DFT results

With r2SCAN, we obtain for the ordered CdS0.4Se0.6 (11-20) surface (R3m, No. 160) (film 6.3 angstroms in thickness) an E_vac − E_VBM of 5.96 eV.
With GAM, we obtain for a (010) thin film of ordered Mg0.2Cd0.8Se (~9 Å slab cut parallel to {110} of the cubic parent structure, with Te occupying the outermost Se sites) an E_vac − E_VBM of 5.20 eV.
With r²SCAN+D4, we obtain for the (100) surface of LaAgOSe (P4/nmm) (6.1 Å film) an E_vac − E_VBM of 3.69 eV.
With HSE06+D3, we obtain for a sheet of HfZr2TiS8 (P2) (1 layer) an E_vac − E_VBM of 6.88 eV.
With r2SCAN, we obtain for the Cl1 Cs1 H1 O1 Rb1 (010) surface (Cm, No. 8) (film 8.6 angstroms in thickness) an E_vac − E_VBM of 3.98 eV.
With LDA, we obtain for the O3 Pb2 (11-20) surface (R-3, No. 148) (film 5.8 angstroms in thickness) an E_vac − E_VBM of 5.98 eV.
With PBEsol+D3, we obtain for the Cl3 Rb1 Sn1 (010) surface (Amm2, No. 38) (film 19.0 angstroms in thickness) (remark: doubtful: the cells may differ in a second way, such as a distortion that only some of them made, so their differences needn't come from the stated change) an E_vac − E_VBM of 5.07 eV.
Calculations on the beta1-K2UF6 (10-10) surface (film 5.7 angstroms in thickness) with PBEsol yield an E_vac − E_VBM of 2.62 eV.
With vdW-DF2, we obtain for the Ag1 Mn1 O4 (010) surface (P21/c, No. 14) (film 12.5 angstroms in thickness) an E_vac − E_VBM of 6.82 eV.
With HSE06, we obtain for the (11-20) surface of PbSnTe2 (R3m) (8.8 Å film) an E_vac − E_VBM of 4.84 eV.
With LAK, we obtain for the ordered Si0.5Sn0.5 (110) surface (Pnnm, No. 58) (9.8-Å-thick slab passivated with hydrogen) an E_vac − E_VBM of 4.95 eV.
Calculations on the O3 V1 Zn1 (010) surface (Cmcm, No. 63) (film 20.3 angstroms in thickness) with HSEsol yield an E_vac − E_VBM of 7.04 eV.
With HSE06, we obtain for the Cd1 Sb2 Sn1 (110) surface (I-42d, No. 122) (film 4.6 angstroms in thickness) an E_vac − E_VBM of 5.30 eV.
Calculations on the La1 O4 Ta1 (001) surface (I41/a, No. 88) (film 5.7 angstroms in thickness) with HSE06 yield an E_vac − E_VBM of 7.69 eV.
Calculations on the Cd3 Mg1 S3 Se1 (11-20) surface (P3m1, No. 156) (film 10.4 angstroms in thickness) with LDA yield an E_vac − E_VBM of 6.01 eV.
With PBEsol, we obtain for the Ag2 Al1 B1 Se4 (100) surface (I-4, No. 82) (film 11.5 angstroms in thickness) an E_vac − E_VBM of 5.56 eV.
Calculations on a two-dimensional crystal of Rh1 Sb1 Se4 (C2/m, No. 12) (3-layer) with HSE06+D3 yield an E_vac − E_VBM of 6.00 eV.
With HSE06, we obtain for the perovskite CaPbO3 (100) surface (film 11.8 angstroms in thickness) an E_vac − E_VBM of 7.04 eV.
With HSE06, we obtain for the Mg1 O6 Si2 Zn1 (110) surface (C2/c, No. 15) (film 12.9 angstroms in thickness) an E_vac − E_VBM of 8.07 eV.
With HISS, we obtain for the (100) surface of FrRb4H5 (Immm) (6.4 Å film) an E_vac − E_VBM of 3.80 eV.
With HISS, we obtain for the (001) surface of Bi2O2S (Pnnm) (7.6 Å film) an E_vac − E_VBM of 5.67 eV.
With HSE06, we obtain for the Po2 Rb3 Se2 Ta1 (110) surface (Fmm2, No. 42) (film 12.7 angstroms in thickness) an E_vac − E_VBM of 5.22 eV.
With PBEsol, we obtain for the Al2 S1 Si1 (110) surface (I-42d, No. 122) (film 15.7 angstroms in thickness) an E_vac − E_VBM of 5.13 eV.
With HSE06, we obtain for a Se-for-S substitution (site 3 of 5) in a sheet of Mo3 S5 Te1 (1 of 15 replaced) (remark: doubtful) an E_vac − E_VBM of 5.65 eV.
Calculations on the At6 Rb2 Te1 (101) surface (I4/m, No. 87) (film 20.2 angstroms in thickness) with HSEsol yield an E_vac − E_VBM of 5.94 eV.
With HSE06, we obtain for the Cl4 K2 O2 Os1 (101) surface (I4/mmm, No. 139) (film 21.7 angstroms in thickness) an E_vac − E_VBM of 7.16 eV.
Calculations on a sheet of PtSSe (Pm) (2 layers) with TM yield an E_vac − E_VBM of 5.39 eV.
Calculations on a (100) thin film of Bi1 Br1 Mg1 S2 (roughly 13 angstroms thick, using the ordered phase's crystallographic axes, outermost bismuth atoms replaced by indium) with r2SCAN yield an E_vac − E_VBM of 5.54 eV.
Calculations on the Al2 In1 N3 (100) surface (Imm2, No. 44) (film 9.6 angstroms in thickness) with PBEsol yield an E_vac − E_VBM of 5.42 eV.
Calculations on the (010) surface of InAlN2 (Pna21) (10.0 Å film) with r2SCAN yield an E_vac − E_VBM of 5.69 eV.
With r²SCAN+rVV10, we obtain for the (100) surface of K2MnI5 (I4mm) (8.3 Å film) an E_vac − E_VBM of 6.13 eV.
Calculations on a two-dimensional crystal of F2 O2 U1 with HSE06 yield an E_vac − E_VBM of 10.38 eV.